DFT results

HSE06 ΔSCF on r2SCAN geometries predicts that the carbon-sulfur pair ($\mathrm{C_{O}}$–$\mathrm{S_{O}}$) in monoclinic HfO$_{2}$ (charge +2, on the O site with 3 Hf at 2.04 to 2.14 Å, atom: C with 1 O at 1.53 Å, 1 S at 1.84 Å and 2 Hf at 2.16 to 2.30 Å, part of the defect) (remark: such values missed their lab check) has a core-level C 1s binding-energy shift (relative to interstitial C at charge +4) of -7.12 eV.
r2SCAN ΔSCF on r2SCAN+rVV10 geometries gives a C atom (bonded to 3 H and Al, and to Al of the surface) of intact adsorbed AlMe3 on pristine surface of amorphous Al$_{2}$O$_{3}$ (coverage 0.90 × 10¹⁴ cm⁻²) (remark: not checked against measurements; one small patch, and a learned potential made the glass; at best metastable, as a reacted form is lower) a core-level C 1s binding-energy shift (relative to C bonded to 3 H and Al in gaseous AlMe3) of 0.48 eV, an initial-state part of the C 1s shift (relative to C bonded to 3 H and Al in gaseous AlMe3) of 1.36 eV and a final-state (screening) part of the C 1s shift (relative to C bonded to 3 H and Al in gaseous AlMe3) of -0.88 eV.
PBEsol ΔSCF on r2SCAN+rVV10 geometries gives a C atom (in C6H18HfN3; bonded to 3 H and N; one of 6 alike) of the adsorbed product of the step Hf(NMe2)4 → Hf(NMe2)3* + NMe2* on bare Ge(100), with buckled dimers (p(2×2)) (coverage 0.78 per nm²) (remark: not checked against measurements; the product may have lower forms) a core-level C 1s binding-energy shift (relative to C bonded to 3 H and N in gaseous Hf(NMe2)4, a mean over 8 such atoms) of -0.40 eV.
r2SCAN ΔSCF on r2SCAN+rVV10 geometries predicts that a C atom (in C3H11AlNO3; bonded to 3 H and N; one of 3 alike) of the adsorbed product of the step O-AlH2(NMe3)* + O3 → O-AlH(NMe3)(OOOH)* (earlier: AlH3(NMe3) binds at O-H and loses H as H2) on (101) surface of α-cristobalite SiO$_{2}$ with a single-silanol density of 4.9 nm⁻² (coverage 0.61 × 10¹⁴ cm⁻²) (remark: not checked against measurements; the product may have lower forms) has a core-level C 1s binding-energy shift (relative to C bonded to 3 H and N in gaseous AlH3(NMe3)) of 0.12 eV, an initial-state part of the C 1s shift (relative to C bonded to 3 H and N in gaseous AlH3(NMe3)) of 0.74 eV and a final-state (screening) part of the C 1s shift (relative to C bonded to 3 H and N in gaseous AlH3(NMe3)) of -0.62 eV.
HSE06 ΔSCF gives a C atom (bonded to 4 Si at 1.81 to 1.98 Å; 2.8 Å from the defect's centre; 1.3 Å into the 4H-SiC from the interface at the Si face (0001) of 4H-SiC) at interstitial H (charge +1; 1.5 Å into the amorphous SiO2 from the interface at the Si face (0001) of 4H-SiC) in a stack of 4H-SiC with a nitrided SiO$_{2}$ dielectric on its polar faces (remark: atoms' shifts narrowly missed their lab check; one small model of the interface; includes a wider rearrangement of the stack; atoms move off their sites) a core-level C 1s binding-energy shift (relative to the same atom without the defect) of 2.43 eV.
HSE06 ΔSCF on r2SCAN+rVV10 geometries gives a C atom (in C8H19N2Ta; bonded to N and 3 C) of the adsorbed product of the step O-H* + O-Ta(NtBu)(NEt2)2* → (O)2Ta(NtBu)(NEt2)* + HNEt2 (earlier: Ta(NtBu)(NEt2)3 binds at O-H and loses NEt2 as HNEt2) on a-InGaZnO$_{4}$ (6.9 OH/nm²) (coverage 0.86 × 10¹⁴ cm⁻²) (remark: not checked against measurements; one small patch, and a learned potential made the glass; the surface is metastable, as it has a lower form; the product may have lower forms) a core-level C 1s binding-energy shift (relative to C bonded to N and 3 C in gaseous Ta(NtBu)(NEt2)3) of -0.74 eV.
RPBE ΔSCF on r2SCAN+rVV10 geometries predicts that a C atom (bonded to O and Co, and to 3 Mo of the surface; one of 4 alike) of intact adsorbed dicobalt hexacarbonyl tert-butylacetylene on bare Mo(110) (coverage 0.65 per nm²) (remark: not checked against measurements; partly dissociated, with a bond stretched by over 18%) has a core-level C 1s binding-energy shift (relative to C bonded to O and Co in gaseous CCTBA, a mean over 6 such atoms, after adding the adsorbate-free surface's work function) of -3.79 eV.
PBEsol ΔSCF on r2SCAN+rVV10 geometries predicts that a C atom (bonded to 3 H and C; one of 2 alike) of intact adsorbed iPrOH on bare hexagonal La$_{2}$O$_{3}$(0001) surface (coverage 0.83 × 10¹⁴ cm⁻²) (remark: not checked against measurements; a little less sure, as it converged slowly) has a core-level C 1s binding-energy shift (relative to C bonded to 3 H and C in gaseous iPrOH, a mean over 2 such atoms) of -1.14 eV.
r2SCAN ΔSCF on r2SCAN+rVV10 geometries gives a C atom (in C3CoNO4; bonded to O and Co, and to Ir of the surface) of reacted Co(CO)3(NO) (split into C2CoNO3 (on Ir) and CO (on Ir and O)) on 0.25 ML O(fcc)/Ir(111)-(2×2) (coverage 0.98 × 10¹⁴ cm⁻²) (remark: not checked against measurements; other products may be lower) a core-level C 1s binding-energy shift (relative to C bonded to O and Co in gaseous Co(CO)3(NO), after adding the adsorbate-free surface's work function) of -2.54 eV, an initial-state part of the C 1s shift (relative to C bonded to O and Co in gaseous Co(CO)3(NO), after adding the adsorbate-free surface's work function) of 0.47 eV and a final-state (screening) part of the C 1s shift (relative to C bonded to O and Co in gaseous Co(CO)3(NO), after adding the adsorbate-free surface's work function) of -3.01 eV.
HSE06 ΔSCF on r2SCAN+rVV10 geometries predicts that a C atom (bonded to H and 2 C) of intact adsorbed hexafluoroacetylacetone (enol) on fluorinated wurtzite ZnO(10-10), with 11.9 F per nm² (coverage 0.75 per nm²) (remark: not checked against measurements; the surface is metastable, as it has a lower form; at best metastable, as a reacted form is lower; a bond of the surface opens; less sure, as electrons probably drifted into a level that the hole pulls down) has a core-level C 1s binding-energy shift (relative to C bonded to H and 2 C in gaseous Hhfac) of 0.31 eV.
HSE06 ΔSCF on r2SCAN geometries gives the sulfur-titanium pair ($\mathrm{S_{C}}$–$\mathrm{Ti_{Si}}$) in 4H-SiC (4H polytype, charge +2, on the C site with 4 Si at 1.89 Å and the Si site with 4 C at 1.88 to 1.89 Å, atom: C with 3 Si at 1.85 to 1.89 Å and 1 Ti at 1.97 Å, 2.0 Å from the defect) (remark: such values missed their lab check) a core-level C 1s binding-energy shift (relative to the same site in the perfect crystal) of 0.26 eV and a core-level C 1s binding-energy shift (relative to the mean over C's sites in the perfect crystal) of 0.24 eV.
r2SCAN ΔSCF on r2SCAN+rVV10 geometries predicts that a C atom (in C2F3O2; bonded to 3 F and C) of reacted CF3COOH (split into C2F3O2 (on Cu) and H (on O)) on clean Cu$_{2}$O(111) slab (coverage 0.81 × 10¹⁴ cm⁻²) (remark: not checked against measurements; another termination may be more stable; the surface is metastable, as it has a lower form; includes a rearrangement of the slab; other products may be lower; less sure, as electrons probably drifted into a level that the hole pulls down) has a core-level C 1s binding-energy shift (relative to C bonded to 3 F and C in gaseous CF3COOH) of -2.12 eV and a final-state (screening) part of the C 1s shift (relative to C bonded to 3 F and C in gaseous CF3COOH) of -1.47 eV.
PBEsol ΔSCF on r2SCAN+rVV10 geometries predicts that a C atom (in C6H18HfN3; bonded to 3 H and N; one of 6 alike) of reacted Hf(NMe2)4 (split into C6H18HfN3 (on O and Ti) and C2H6N (on Ti)) on bare rutile TiO2(110) (coverage 0.87 per nm²) (remark: not checked against measurements; other products may be lower) has a core-level C 1s binding-energy shift (relative to C bonded to 3 H and N in gaseous Hf(NMe2)4, a mean over 8 such atoms) of 0.06 eV.
PBEsol ΔSCF on r2SCAN+rVV10 geometries predicts that a C atom (in C2H5; bonded to 3 H and C) of the adsorbed product of the step ZnEt2 → ZnEt* + Et* on clean AlN(10-10) slab (coverage 1.08 × 10¹⁴ cm⁻²) (remark: not checked against measurements; the product may have lower forms) has a core-level C 1s binding-energy shift (relative to C bonded to 3 H and C in gaseous ZnEt2) of -0.89 eV.
HSE06 ΔSCF on r2SCAN+rVV10 geometries gives a C atom (bonded to 3 C and N; C-C 1.52 to 1.53 Å, C-N 1.55 Å) of intact adsorbed SiH2(NHtBu)2 on bare Si(100) in the p(2×2) buckled-dimer reconstruction (coverage 0.42 × 10¹⁴ cm⁻²) (remark: not checked against measurements; at best metastable, as a reacted form is lower) a core-level C 1s binding-energy shift (relative to C bonded to N and 3 C in gaseous SiH2(NHtBu)2) of 0.21 eV.
PBEsol ΔSCF on r2SCAN+rVV10 geometries predicts that a C atom (bonded to H and 2 C, and to 2 Ru of the surface) of intact adsorbed (benzene)(1,3-cyclohexadiene)ruthenium on clean (0001) surface of ruthenium (coverage 0.99 × 10¹⁴ cm⁻²) (remark: not checked against measurements; partly dissociated, with a bond stretched by over 18%) has a core-level C 1s binding-energy shift (relative to C bonded to H, 2 C and Ru in gaseous Ru(C6H6)(chd), a mean over 6 such atoms, after adding the adsorbate-free surface's work function) of -0.57 eV.
RPBE ΔSCF on r2SCAN+rVV10 geometries gives a C atom (bonded to 3 H and C; one of 4 alike) of intact adsorbed SiH2(NEt2)2 on clean (111) surface of copper (coverage 0.67 × 10¹⁴ cm⁻²) (remark: not checked against measurements; the hole is probably overscreened in this small cell; a charge-transfer final state, so the main line may lie higher) a core-level C 1s binding-energy shift (relative to C bonded to 3 H and C in gaseous SiH2(NEt2)2, after adding the adsorbate-free surface's work function) of -0.09 eV.
PBEsol ΔSCF on r2SCAN+rVV10 geometries predicts that a C atom (bonded to H and 2 C, and to N of the surface) of intact adsorbed Ru(EtCp)2 on clean β-Si$_{3}$N$_{4}$(0001) surface (coverage 0.67 × 10¹⁴ cm⁻²) (remark: not checked against measurements; the surface is metastable, as it has a lower form; partly dissociated, with a bond stretched by over 18%) has a core-level C 1s binding-energy shift (relative to C bonded to H, 2 C and Ru in gaseous Ru(EtCp)2, 1.43, 1.43 and 2.18 Å from its heavy neighbours) of 1.32 eV.
PBEsol ΔSCF on r2SCAN+rVV10 geometries gives a C atom (in C5H14NSi; bonded to 3 H and Si; one of 3 alike) of reacted SiMe3(NMe2) (split into C5H14NSi (on Ti) and H (on Ti)) on clean (0001) surface of titanium (coverage 0.84 × 10¹⁴ cm⁻²) (remark: not checked against measurements; other products may be lower; the hole is probably overscreened in this small cell; a charge-transfer final state, so the main line may lie higher) a core-level C 1s binding-energy shift (relative to C bonded to 3 H and Si in gaseous SiMe3(NMe2), after adding the adsorbate-free surface's work function) of -0.01 eV.
PBEsol ΔSCF on r2SCAN+rVV10 geometries predicts that a C atom (in C4H9O; bonded to 2 H and 2 C; one of 2 alike) of reacted butanal (turned into C4H9O (with H from the slab, on Si)) on Si$_{0.5}$Ge$_{0.5}$(100)-(2×1) slab whose dimer atoms each carry one H (coverage 0.82 × 10¹⁴ cm⁻²) (remark: not checked against measurements; one random arrangement of the alloy; other products may be lower) has a core-level C 1s binding-energy shift (relative to C bonded to 2 H and 2 C in gaseous butanal, a mean over 2 such atoms) of -1.86 eV.
PBEsol ΔSCF on r2SCAN+rVV10 geometries predicts that a C atom (bonded to 3 H and N; C-N 1.44 Å) of intact adsorbed SiH(NMe2)3 on clean (001) face of TiSi$_{2}$ in the C54 structure (coverage 0.64 × 10¹⁴ cm⁻²) (remark: not checked against measurements; the thin slab distorts; the surface is metastable, as it has a lower form) has a core-level C 1s binding-energy shift (relative to C bonded to 3 H and N in gaseous SiH(NMe2)3, after adding the adsorbate-free surface's work function) of -1.04 eV.
r2SCAN ΔSCF on r2SCAN+rVV10 geometries predicts that a C atom (bonded to 3 H and O) of intact adsorbed Hf(MeCp)2Me(OMe) on hydroxylated monoclinic ZrO$_{2}$ (-111) facet with 4.5 μ-OH groups per nm² (coverage 0.75 × 10¹⁴ cm⁻²) (remark: not checked against measurements) has a core-level C 1s binding-energy shift (relative to C bonded to 3 H and O in gaseous Hf(MeCp)2Me(OMe)) of -1.00 eV, an initial-state part of the C 1s shift (relative to C bonded to 3 H and O in gaseous Hf(MeCp)2Me(OMe)) of 0.22 eV and a final-state (screening) part of the C 1s shift (relative to C bonded to 3 H and O in gaseous Hf(MeCp)2Me(OMe)) of -1.22 eV.